First-principles data

DFT (PBEsol) gives cubic perovskite PbSnO3 [Pm-3m] (on the lattice of CaSnO3) an average nearest-neighbor distance of 2.178 Å and an average distance from the Pb site to its 12 nearest neighbors of 2.845 Å.
DFT (PBE) predicts that CdHgO2 [P4/mmm] has a lattice parameter along the a axis of 3.437 Å, a cell length c of 4.831 Å, a ρ_calc of 10.04 g/cm3, an average nearest-neighbor distance of 2.415 Å, a smallest first-neighbour distance of oxygen of 2.415 Å and a longest O–neighbour distance in the first coordination sphere of 2.430 Å.
rVV10 predicts that WSeTe [P-3m1] has a ΔHf of -0.19 eV/atom.
DFT (PBEsol) gives Mg2Pb3S4Se [Imm2] (+3% biaxial strain in the (001) plane) a lattice parameter along the a axis of 4.077 Å, a b lattice parameter of 5.957 Å, a cell length c of 19.87 Å, a ρ_calc of 6.039 g/cm3, an average nearest-neighbor distance of 2.757 Å and a smallest first-neighbour distance of lead of 2.821 Å.
DFT (PBEsol) gives a 2D slab of NiO (on the lattice of SnO) a magnetization M of 0.34 Bohr magnetons per atom.
HSE06@PBE predicts that a 2D slab of BiOCl has a calculated bandgap energy of 3.79 eV.
DFT (PBEsol) predicts that NiCu2Zn [P4/mmm] has a N(E) within ~0.2 eV of EF of 0.278 states/eV per atom and an average Fermi velocity of 6.339 10⁵ m/s.
Experiment gives WO3 (P21/c) a smallest direct gap of 3.5 eV (direct optical gap, photoelectrochemical). WC predicts that WO3 [P4/nmm] has a calculated direct band gap of 0.596 eV.
PBE+U predicts that Cu2Cr3NbO8 [P63mc] has a mean atomic volume of 11.1 Å3/atom.
r2SCAN meta-GGA gives BaN2 [C2/c] a smallest first-neighbour distance of barium of 2.648 Å and a longest Ba–neighbour distance in the first coordination sphere of 3.047 Å.
r2SCAN meta-GGA gives a 2D slab of VS2 (remark: without LO-TO splitting) a top zone-centre optical mode of 443 cm-1.
PET-OMat-S (machine-learned potential) predicts that TaAs [I41md] (-1.5% biaxial strain in the (110) plane) has a min. optical phonon freq. at Γ (imag. as negative) of 125.8 cm-1.